Simulation summary

crystal; symmetry; system; functional; remark; result
cubic Y2O3; Ia-3; F on O's site, net spin 1 μB at charge 0 and 0 μB at charge -1, in a metastable form at charge 0; HISS; "it has rearranged away from the named sites; such barriers missed their lab check, and real ones can be far lower"; "classical barrier to electron trapping by the defect in charge state 0, from configuration-coordinate curves 0.02 eV; nonradiative electron capture barrier in the Marcus approximation, charge state 0 before capture 0.01 eV"
monoclinic HfO2; P21/c, #14; nearest-neighbor Mg(Hf)–Ti(Hf) pair, in its lowest form at each charge; r²SCAN; "the pair may not be bound; not checked against measurements"; "defect relaxation volume in charge state -3 at E_F = E_VBM 3.3 Å³; V_rel (q = -3, E_F = CBM) 0.7 Å³"
4H-SiC; P63mc, #186; nearest-neighbor C(Si)–Ga(Si) pair, 4H polytype, charge 0, spin 1/2, on the hexagonal site of Si and the quasi-cubic site of Si, about Cs symmetry, nucleus: C with 4 Si at 1.88 to 1.89 Å, 2.97 Å from the atom with the most spin, mean of 2 alike; HSE06; -; "smallest-magnitude principal value of the ¹³C hyperfine tensor 1.55 MHz; ¹³C hyperfine principal value A_2 (intermediate in magnitude) 1.87 MHz; ¹³C hyperfine principal value A_zz (largest in magnitude) 21.4 MHz; core-polarization contribution to the ¹³C isotropic hyperfine coupling constant -7.37 MHz"
reaction RhCl(PF3)2* + Zn* → Rh(PF3)2* + ZnCl* on Rh(111) precovered with 15.9 Zn per nm²; -; 1.57 nm² cell; r²SCAN+rVV10//rev-vdW-DF2; "the same calculation in rev-vdW-DF2 missed its lab check on clean surfaces' barriers; it may split as it lands; the barrier may be too low, as DFT didn't follow the whole path; no saddle, as the path falls straight to the products; the slab's lower magnetic state isn't used; the top lies below the separated reactants or products"; barrier along the proposed path, relative to the separately adsorbed reactants -0.16 eV